| Compound | Symmetry | Case | Method | Theoretical smallest direct gap [eV] | experiment |
|---|---|---|---|---|---|
| GaAlSb2 | R3m | (11-20) surface, 4.4 Å film | HSE06@PBE | 1.921 | - |
| (0001) corundum-type In<sub>2</sub>O<sub>3</sub> surface | - | film thickness 4.9 Å | PBEsol | 1.230 | In2O3 (Ia-3): optical gap 3.75 eV (direct, undoped) |
| (010) ZnCdMg<sub>2</sub>O<sub>4</sub> surface | Amm2 | film thickness 16.0 Å | PBE+D3 | 1.103 | - |
| GeSb<sub>2</sub>Se<sub>2</sub>Te<sub>2</sub> | R3m | - | LDA | 0.352 | - |